1. CoFe(11-20) surface (R-3m, rhombohedral), t<sub>film</sub> = 7.4 Å: EAM (force field) E<sub>surf</sub> 2.01 J m⁻²
2. β1-Cu3Al (Fm-3m), (110) surface, 6.2 Å film: GGA-PBE E<sub>surf</sub> 1.36 J m⁻²
3. Ta<sub>2</sub>NbSi<sub>6</sub>(001) surface (C222, orthorhombic), t<sub>film</sub> = 19.8 Å: PET-OMAD-S (machine-learned potential) E<sub>surf</sub> 2.29 J m⁻²
4. KHg<sub>2</sub>(110) surface (Imma, orthorhombic), t<sub>film</sub> = 8.6 Å: PET-MAD-S 1.6 (machine-learned potential) E<sub>surf</sub> 0.32 J m⁻²
5. rock-salt TlBr (Fm-3m), (001) surface, 10.2 Å film: optB88-vdW E<sub>surf</sub> 0.21 J m⁻²
6. MgCdZn<sub>2</sub>S<sub>4</sub>(010) surface (Cm, monoclinic), t<sub>film</sub> = 5.9 Å: GGA-PBEsol E<sub>surf</sub> 0.49 J m⁻²
7. Na<sub>2</sub>PtC<sub>2</sub>(11-20) surface (P-3m1, trigonal), t<sub>film</sub> = 9.1 Å: PET-OMat-S (machine-learned potential) E<sub>surf</sub> 0.40 J m⁻²
8. α-PbO2-type titanium dioxide(100) surface, t<sub>film</sub> = 6.9 Å: PET-OMat-S+D3(BJ) (machine-learned potential) E<sub>surf</sub> 1.53 J m⁻² [experiment: TiO2 (rutile, P42/mnm): mean surface energy 2.2 J/m² (calorimetry)]
9. Hg4ZnTe5 (Imm2), (100) surface, 4.5 Å film: GGA-PBE (remark: doubtful: it includes the strain energy of another functional's geometry) E<sub>surf</sub> 0.06 J m⁻²
10. Pd2Si (P-62m), (10-10) surface, 16.7 Å film: PET-OMAD-S (machine-learned potential) E<sub>surf</sub> 1.69 J m⁻²
11. magnesium silicon nitride (MgSiN<sub>2</sub>) (P3m1, trigonal), (11-20) face, t<sub>film</sub> = 9.3 Å: LAK (remark: doubtful: it includes the strain energy of another functional's geometry) E<sub>surf</sub> 0.94 J m⁻²
12. CsCl-type NiMn(110) surface, t<sub>film</sub> = 8.1 Å: PET-OMat-S (machine-learned potential) E<sub>surf</sub> 1.80 J m⁻²
13. C1b MnPtSb(110) surface, t<sub>film</sub> = 8.7 Å: GGA-PBEsol E<sub>surf</sub> 1.22 J m⁻²
14. PdNiSi<sub>2</sub>(010) surface (P2<sub>1</sub>/m, monoclinic), t<sub>film</sub> = 5.1 Å: GGA-PBE E<sub>surf</sub> 1.42 J m⁻²
15. hafnium oxide (HfO<sub>2</sub>) (C2/m, monoclinic), (100) face, t<sub>film</sub> = 6.3 Å: r²SCAN E<sub>surf</sub> 1.88 J m⁻²
16. Zr<sub>2</sub>Al(101) surface (I4/mcm, tetragonal), t<sub>film</sub> = 4.2 Å: EAM (force field) E<sub>surf</sub> 1.21 J m⁻²
17. A-type lutetium oxide(0001) surface (P-3m1, trigonal), t<sub>film</sub> = 17.2 Å: GGA-PBEsol E<sub>surf</sub> 0.87 J m⁻²
18. Pb<sub>3</sub>CdTe<sub>4</sub>(11-20) surface (R-3m, rhombohedral), t<sub>film</sub> = 4.5 Å: GGA-PBE (remark: doubtful: it includes the strain energy of another functional's geometry) E<sub>surf</sub> 0.12 J m⁻²
19. InScS<sub>3</sub>(10-10) surface (P6<sub>3</sub>/mmc, hexagonal), t<sub>film</sub> = 10.8 Å: PET-OMat-S (machine-learned potential) E<sub>surf</sub> 0.40 J m⁻²
20. ordered Hf<sub>0.5</sub>Zr<sub>0.5</sub>O<sub>2</sub>(110) surface (I4<sub>1</sub>/a, tetragonal), t<sub>film</sub> = 5.4 Å: GGA-PBEsol E<sub>surf</sub> 1.77 J m⁻²
21. Ti<sub>4</sub>Al<sub>2</sub>CN(10-10) surface (P-3m1, trigonal), t<sub>film</sub> = 7.8 Å: SevenNet-l3i5 (machine-learned potential) E<sub>surf</sub> 2.01 J m⁻²
22. Lu<sub>2</sub>Pd<sub>2</sub>In(100) surface (P4/mbm, tetragonal), t<sub>film</sub> = 7.6 Å: GGA-PBEsol E<sub>surf</sub> 1.49 J m⁻²
23. MgSnSTe(11-20) surface (R3m, rhombohedral), t<sub>film</sub> = 18.3 Å: SevenNet-l3i5 (machine-learned potential) E<sub>surf</sub> 0.28 J m⁻²
24. KO<sub>4</sub>Br(001) surface (I4<sub>1</sub>/a, tetragonal), t<sub>film</sub> = 13.0 Å: SevenNet-l3i5 (machine-learned potential) E<sub>surf</sub> 0.11 J m⁻²